Computed values

tetragonal La2FeIr4P3 (lanthanum iron iridium phosphide) in P-4m2, tetragonal by r2SCAN meta-GGA -> electrons per atom (filled shells, La 5d) 2.4, band centre from the Fermi level (filled shells, La 5d) -3.31 eV, electrons per atom (filled shells, La 4f) 0.2, band centre from the Fermi level (filled shells, La 4f) -2.35 eV, electrons per atom (filled shells, Fe 3d) 6.6, band centre from the Fermi level (filled shells, Fe 3d) -3.33 eV
trigonal Cr-Mn-Fe compound CrMnFe in P-3m1, trigonal by r2SCAN meta-GGA -> electrons per atom (filled shells, Cr 3d) 5.1, band centre from the Fermi level (filled shells, Cr 3d) -2.50 eV, electrons per atom (filled shells, Mn 3d) 5.7, band centre from the Fermi level (filled shells, Mn 3d) -2.60 eV, electrons per atom (filled shells, Fe 3d) 6.8, band centre from the Fermi level (filled shells, Fe 3d) -2.30 eV
tetragonal LaScCo4B4 (lanthanum scandium cobalt boride) in P4/mmm, tetragonal by r2SCAN meta-GGA -> electrons per atom (filled shells, La 5d) 2.1, band centre from the Fermi level (filled shells, La 5d) -2.83 eV, electrons per atom (filled shells, La 4f) 0.2, band centre from the Fermi level (filled shells, La 4f) -2.04 eV, electrons per atom (filled shells, Sc 3d) 1.8, band centre from the Fermi level (filled shells, Sc 3d) -3.11 eV
monoclinic La-Y-In compound La5Y2In4 in P2/m, monoclinic by r2SCAN meta-GGA -> electrons per atom (filled shells, La 5d) 2.2, band centre from the Fermi level (filled shells, La 5d) -1.26 eV, electrons per atom (filled shells, La 4f) 0.1, band centre from the Fermi level (filled shells, La 4f) -0.83 eV, electrons per atom (filled shells, Y 4d) 2.1, band centre from the Fermi level (filled shells, Y 4d) -1.66 eV
orthorhombic Mg-Rh-Zn compound MgRhZn in Imma, orthorhombic by r2SCAN meta-GGA -> electrons per atom (filled shells, Rh 4d) 8.9, band centre from the Fermi level (filled shells, Rh 4d) -2.06 eV, electrons per atom (filled shells, Zn 3d) 10, band centre from the Fermi level (filled shells, Zn 3d) -7.30 eV
monoclinic Hf8ON2 in C2/m, monoclinic by r2SCAN meta-GGA -> electrons per atom (filled shells, Hf 5d) 2.8, band centre from the Fermi level (filled shells, Hf 5d) -2.07 eV, electrons per atom (filled shells, O 2p) 4.8, band centre from the Fermi level (filled shells, O 2p) -7.66 eV, electrons per atom (filled shells, N 2p) 4.1, band centre from the Fermi level (filled shells, N 2p) -5.23 eV
monoclinic RbSrSiO3(OH) in P21, monoclinic by r2SCAN meta-GGA -> electrons per atom (filled shells, Rb 4p) 5.9, band centre from the valence band top (filled shells, Rb 4p) -8.90 eV, electrons per atom (filled shells, H 1s) 0.4, band centre from the valence band top (filled shells, H 1s) -6.67 eV, electrons per atom (filled shells, Si 3p) 0.9, band centre from the valence band top (filled shells, Si 3p) -3.41 eV
hexagonal Hf-Zr-Al compound HfZr5Al3 in P63/mcm, hexagonal by r2SCAN meta-GGA -> electrons per atom (filled shells, Hf 5d) 3.0, band centre from the Fermi level (filled shells, Hf 5d) -1.46 eV, electrons per atom (filled shells, Zr 4d) 3.1, band centre from the Fermi level (filled shells, Zr 4d) -1.43 eV, electrons per atom (filled shells, Al 3p) 2.4, band centre from the Fermi level (filled shells, Al 3p) -2.03 eV
orthorhombic CsTl2F7 (cesium thallium fluoride) in Cmmm, orthorhombic by r2SCAN meta-GGA -> electrons per atom (filled shells, F 2p) 5.6, band centre from the valence band top (filled shells, F 2p) -1.27 eV
tetragonal Pa2FePt3Si4 (protactinium iron platinum silicide) in P-4m2, tetragonal by r2SCAN meta-GGA -> electrons per atom (filled shells, Pt 5d) 8.8, band centre from the Fermi level (filled shells, Pt 5d) -5.03 eV, electrons per atom (filled shells, Si 3p) 2.8, band centre from the Fermi level (filled shells, Si 3p) -4.22 eV
monoclinic Pd-Zn-In compound Pd4Zn3In2 in C2/m, monoclinic by r2SCAN meta-GGA -> electrons per atom (filled shells, In 5p) 2.6, band centre from the Fermi level (filled shells, In 5p) -3.84 eV
monoclinic Cu-Ag-In compound CuAg2In4 in C2/m, monoclinic by r2SCAN meta-GGA -> electrons per atom (filled shells, Cu 3d) 9.7, band centre from the Fermi level (filled shells, Cu 3d) -3.41 eV, electrons per atom (filled shells, Ag 4d) 9.8, band centre from the Fermi level (filled shells, Ag 4d) -5.41 eV, electrons per atom (filled shells, In 5s) 1.3, band centre from the Fermi level (filled shells, In 5s) -5.29 eV
tetragonal Hf2NbRu5B2 (hafnium niobium ruthenium boride) in P4/mbm, tetragonal by r2SCAN meta-GGA -> electrons per atom (filled shells, B 2p) 2.4, band centre from the Fermi level (filled shells, B 2p) -4.13 eV
monoclinic Ba-Pt-In compound Ba6PtIn2 in P21/c, monoclinic by r2SCAN meta-GGA -> electrons per atom (filled shells, Ba 5p) 6.0, band centre from the Fermi level (filled shells, Ba 5p) -14.42 eV, electrons per atom (filled shells, Pt 5d) 9.5, band centre from the Fermi level (filled shells, Pt 5d) -3.22 eV, electrons per atom (filled shells, In 5s) 1.7, band centre from the Fermi level (filled shells, In 5s) -4.89 eV
monoclinic Mg8RhGe2 (magnesium rhodium germanide) in C2/m, monoclinic by r2SCAN meta-GGA -> electrons per atom (filled shells, Rh 4d) 9.0, band centre from the Fermi level (filled shells, Rh 4d) -2.24 eV, electrons per atom (filled shells, Ge 4s) 1.8, band centre from the Fermi level (filled shells, Ge 4s) -8.68 eV, electrons per atom (filled shells, Ge 4p) 4.5, band centre from the Fermi level (filled shells, Ge 4p) -2.79 eV
tetragonal La-Mg-Ag-In compound La2MgAg3In4 in P-4m2, tetragonal by r2SCAN meta-GGA -> electrons per atom (filled shells, In 5s) 1.3, band centre from the Fermi level (filled shells, In 5s) -5.61 eV, electrons per atom (filled shells, In 5p) 2.5, band centre from the Fermi level (filled shells, In 5p) -2.09 eV
monoclinic K2Pa2NpSe6 (potassium protactinium neptunium selenide) in C2/m, monoclinic by r²SCAN+rVV10 -> electrons per atom (filled shells, Np 5f) 4.2, band centre from the valence band top (filled shells, Np 5f) -1.50 eV, electrons per atom (filled shells, Se 4p) 4.6, band centre from the valence band top (filled shells, Se 4p) -3.66 eV
tetragonal Sc4CON2 in I4/mmm, tetragonal by r2SCAN meta-GGA -> electrons per atom (filled shells, Sc 3d) 1.5, band centre from the Fermi level (filled shells, Sc 3d) -2.85 eV, electrons per atom (filled shells, C 2p) 3.5, band centre from the Fermi level (filled shells, C 2p) -1.57 eV, electrons per atom (filled shells, O 2p) 5.0, band centre from the Fermi level (filled shells, O 2p) -5.19 eV
trigonal Hf2TiAs3 (hafnium titanium arsenide) in P-3m1, trigonal by r2SCAN meta-GGA -> electrons per atom (filled shells, Hf 5d) 3.0, electrons per atom (filled shells, Ti 3d) 2.9, band centre from the Fermi level (filled shells, Ti 3d) -2.42 eV, electrons per atom (filled shells, As 4s) 1.5, band centre from the Fermi level (filled shells, As 4s) -12.20 eV, electrons per atom (filled shells, As 4p) 3.9
orthorhombic Y-Rh-Ga compound Y11Rh4Ga9 in Cmmm, orthorhombic by r2SCAN meta-GGA -> electrons per atom (filled shells, Ga 4p) 2.3, band centre from the Fermi level (filled shells, Ga 4p) -2.07 eV
monoclinic Mo2SbSe2 in P21/m, monoclinic by r2SCAN meta-GGA -> electrons per atom (filled shells, Mo 4d) 5.3, band centre from the Fermi level (filled shells, Mo 4d) -2.90 eV, electrons per atom (filled shells, Sb 5s) 1.6, band centre from the Fermi level (filled shells, Sb 5s) -9.63 eV, electrons per atom (filled shells, Sb 5p) 3.4, band centre from the Fermi level (filled shells, Sb 5p) -3.19 eV
tetragonal LaNi2SnSb (lanthanum nickel tin antimonide) in P4/nmm, tetragonal by r2SCAN meta-GGA -> electrons per atom (filled shells, Sb 5p) 3.6, band centre from the Fermi level (filled shells, Sb 5p) -3.61 eV
tetragonal V-Co-Pd compound V2CoPd in P4/mmm, tetragonal by r2SCAN meta-GGA -> electrons per atom (filled shells, V 3d) 3.9, band centre from the Fermi level (filled shells, V 3d) -1.77 eV, electrons per atom (filled shells, Co 3d) 7.7, band centre from the Fermi level (filled shells, Co 3d) -2.52 eV, electrons per atom (filled shells, Pd 4d) 9.2, band centre from the Fermi level (filled shells, Pd 4d) -3.80 eV
monoclinic Sc4W2Sn3C3 (scandium tungsten tin carbide) in C2/c, monoclinic by r2SCAN meta-GGA -> electrons per atom (filled shells, Sn 5p) 2.8, band centre from the Fermi level (filled shells, Sn 5p) -3.37 eV, electrons per atom (filled shells, C 2p) 3.3, band centre from the Fermi level (filled shells, C 2p) -3.89 eV